{"compound": "(100) surface of antipolar orthorhombic (Pbca) Hf0.5Zr0.5O2", "system": "long axis a, with water at a chemical potential of -1.5 eV from a free molecule's energy at 0 K, lowest termination found", "method": "r2SCAN+rVV10", "remark": "this method missed its lab check", "surface energy [J/m²]": 1.72}
{"compound": "(011) surface of non-polar orthorhombic (Pbcn) HfO2", "system": "bare, lowest termination found", "method": "r2SCAN+rVV10", "remark": "not checked against measurements", "surface energy [J/m²]": 2.07}
{"compound": "the (010) surface of monoclinic (P21/c) ZrO2", "system": "bare, lowest termination found", "method": "r2SCAN+rVV10", "remark": "not checked against measurements", "surface energy [J/m²]": 1.62}
{"compound": "(100) surface of anatase (I41/amd) TiO2", "system": "bare, lowest termination found", "method": "r2SCAN+rVV10", "remark": "not checked against measurements", "surface energy [J/m²]": 0.98}
{"compound": "(001) surface of θ (C2/m) Al2O3", "system": "bare, lowest termination found", "method": "r2SCAN+rVV10", "remark": "not checked against measurements", "surface energy [J/m²]": 2.31}